Simulation summary

Q: What does r2SCAN give for the strontium iridium germanide SrIrGe3 [I4mm]?
A: The electron phonon coupling lambda is 0.43, the three lowest branches share of lambda is 31 %, the superconducting temperature is 0.40 K, the superconducting temperature anisotropic is 0.42 K, the superconducting temperature by McMillan's formula is 0.46 K and the superconducting temperature by Allen and Dynes formula is 0.47 K.

Q: What does HSE06 give for the copper cadmium fluoride CuCdF4 [I4/mcm]?
A: The electronic permittivity is 2.51, the refractive index is 1.58, the birefringence is 0.023, the reflectance below the gap is 0.051 and the electronic polarisability is 5.83 Å³ per formula unit.

Q: What does r2SCAN give for the lanthanum indium sulfide La3InS6 [P2_12_12]?
A: The highest polar longitudinal frequency is 370 cm-1.

Q: What does r2SCAN give for B2SO6 [Ibam] (remark: without LO-TO splitting)?
A: The highest zone-center phonon frequency is 1331 cm-1.

Q: What does r2SCAN+rVV10 give for matlockite-type BaIF?
A: The rms displacement along one axis at 298 K (Ba) is 0.108 Å, the rms displacement along one axis at 298 K (I) is 0.121 Å and the rms displacement along one axis at 298 K (F) is 0.121 Å.

Task: estimate the r2SCAN result for the scandium rhodium zinc boride Sc2Rh5ZnB2 [P4/mbm].
Answer: highest phonon energy 78 meV

Task: estimate the r2SCAN result for apatite-type Sr5(PO4)3Cl.
Answer: rms displacement at 298 K (Cl, c) 0.119 Å and rms displacement at 298 K (Cl, perpendicular to c) 0.102 Å

Task: estimate the r2SCAN result for the strontium aluminum tungsten oxide Sr4Al6WO16 [I-43m].
Answer: bulk modulus 86 GPa

Task: estimate the r2SCAN+U result for the potassium iron oxide K3Fe2O4 [Fdd2] (evaluated at temperature T = 300 K).
Answer: lattice thermal conductivity (a) 1.8 W/(m K), lattice thermal conductivity (b) 2.0 W/(m K) and lattice thermal conductivity (c) 1.2 W/(m K)

Q: What does r2SCAN give for La4Ge3S12 [R3c] (evaluated at temperature T = 300 K)?
A: The lattice thermal conductivity within one 100 nm grain (a) is 0.40 W/(m K), the lattice thermal conductivity within one 100 nm grain (b) is 0.40 W/(m K) and the lattice thermal conductivity within one 100 nm grain (c) is 0.75 W/(m K).

Task: estimate the r2SCAN with spin–orbit coupling result for free holes in ordered Cd0.75Zn0.25O [Cmmm] (remark: The undoped crystal's own electrons and holes change the coefficient by 10 μV/K or more up to 10¹⁹ per cm³ at 300 K, up to 10²⁰ at 600 K and up to 10²⁰ at 900 K, and the second set's often at heavier doping and lower temperature too. Those values, of which some even have their sign reversed, hang on the gap, and on giving electrons and holes the same relaxation time. r2SCAN usually makes a gap too narrow. HSE06 gives these bands a gap of 0.92 eV).
Answer: highest power factor over relaxation time (300 K) 35 ×10¹⁰ W/(m K² s), highest power factor over relaxation time (600 K) 90 ×10¹⁰ W/(m K² s) and highest power factor over relaxation time (900 K) 130 ×10¹⁰ W/(m K² s)

Task: estimate the r2SCAN+rVV10 result for Ba5In4Te4S7 [Imm2] (evaluated at temperature T = 300 K).
Answer: lattice thermal conductivity within one 100 nm grain (a) 1.9 W/(m K), lattice thermal conductivity within one 100 nm grain (b) 0.57 W/(m K) and lattice thermal conductivity within one 100 nm grain (c) 0.78 W/(m K)

Task: estimate the r2SCAN result for Ni3PdSi4 [P21/m] (at 600 K).
Answer: frequency below which heat is carried (50%) 66 cm-1 and frequency below which heat is carried (90%) 138 cm-1

Task: estimate the r2SCAN result for Y9In3N2 [P-3m1].
Answer: formation energy -0.91 eV/atom

Task: estimate the r2SCAN with spin–orbit coupling result for the lanthanum indium telluride LaInTe2 [Amm2] (remark: The undoped crystal's own electrons and holes change the coefficient by 10 μV/K or more up to 10¹⁹ per cm³ at 600 K and up to 10²⁰ at 900 K, and the second set's often at heavier doping and lower temperature too. Those values, of which some even have their sign reversed, hang on the gap, and on giving electrons and holes the same relaxation time. r2SCAN usually makes a gap too narrow. HSE06 gives these bands a gap of 0.41 eV).
Answer: undoped conductivity over relaxation time (a, 300 K) 0.032 ×10¹⁸ per Ω m s, undoped conductivity over relaxation time (a, 600 K) 1.1 ×10¹⁸ per Ω m s, undoped conductivity over relaxation time (a, 900 K) 4.2 ×10¹⁸ per Ω m s, undoped conductivity over relaxation time (b, 300 K) 0.013 ×10¹⁸ per Ω m s, undoped conductivity over relaxation time (b, 600 K) 0.56 ×10¹⁸ per Ω m s and undoped conductivity over relaxation time (b, 900 K) 2.6 ×10¹⁸ per Ω m s

Task: estimate the r2SCAN+rVV10 result for MgZnSe2 [Pnma].
Answer: highest phonon frequency 369 cm-1, mean phonon frequency 167 cm-1, Debye temperature of the mean phonon frequency 320 K, widest phonon gap 9 cm-1, zero point energy 31.1 meV/atom and isochoric specific heat at 298 K 0.376 J/(g K)